DFT results

rhombohedral Pb2TeI2 in R-3m by r2SCAN+rVV10+SOC -> formation energy from the elements -0.71 eV per atom
tetragonal Rh6CuNiAl4 in I4/mmm by DFT (LDA) (remark: doubtful: it includes the strain energy of another functional's geometry) -> formation energy from the elements -0.70 eV per atom
tetragonal Cs2CaCl4 in I4/mmm by DFT (r2SCAN) -> formation energy from the elements -2.53 eV per atom
orthorhombic Cu2In in Cmcm by MACE-MPA-0 (machine-learned potential) -> formation energy from the elements 0.03 eV per atom; vs experimental value: Cu2In (η, P63/mmc): formation enthalpy = -24 kJ/mol
hexagonal Hf4ZnInN2 in P-6m2 by TM -> formation energy from the elements -1.09 eV per atom
tetragonal WRh2Cu in I4/mmm by BEEF-vdW -> formation energy from the elements -0.13 eV per atom
SrPdZnGa in R3m by DFT (LDA) (remark: doubtful: it includes the strain energy of another functional's geometry) -> formation energy from the elements -0.51 eV per atom
tetragonal Ba2CdSe2F2 in P-4m2 by DFT (LDA) (remark: doubtful: it includes the strain energy of another functional's geometry) -> formation energy from the elements -2.54 eV per atom
triclinic SrCa3N4H2 in P1 by DFT (r2SCAN) -> formation energy from the elements -0.70 eV per atom
GdScCu2O2Te2 in P4mm by hybrid DFT (HSE06) -> formation energy from the elements -1.90 eV per atom
tetragonal Nb3Mo2Ru in P4/mmm by PET-OMAD-S (machine-learned potential) -> formation energy from the elements -0.18 eV per atom
monoclinic CdAlSiN3 in P21 by PET-MAD-S 1.6 (machine-learned potential) -> formation energy from the elements -1.05 eV per atom